compound, space group, system, functional, remark, substitution energy E_sub [eV]
Cu3NiTe4, P-43m, "Sb substituting for Te, 1 in 16", AM05, doubtful: it includes the strain energy of another functional's geometry, 0.48
Sc8Se3S4, C2/m, "P substituting for S (site 3 of 3), 1 in 8", HSE, -, 0.34
monoclinic NbAs2, No. 12, "substitutional molybdenum on the niobium site, 1 out of 16", GGA-PBEsol, doubtful, 0.90
hexagonal NaBrF2, No. 194, "substitutional tellurium on the bromine site, 1 out of 8", GGA-PBEsol, doubtful: the cell's symmetry or starting geometry may have kept it from a lower structure, 0.45